First-principles data

Compound  Symmetry  Case  Method  Remark  Result
Sn3Ge2S2Se8  P-3m1  P substituting for S, 1 in 6  HSE06+D3(BJ)  -  substitutional energy 2.52 eV
HfMg<sub>3</sub>Pd<sub>6</sub>Ti<sub>2</sub>  Cmmm  -  PBEsol  doubtful: the cell and its end members may not have kept one structure  mixing enthalpy with respect to P4/mmm MgHfPd<sub>2</sub> and P4/mmm MgTiPd<sub>2</sub> 8.758 meV per atom